[r2SCAN] tetragonal Zr2Ge2SbTe (space group P4mm): net magnetic moment μ = 0.00 μ_B/atom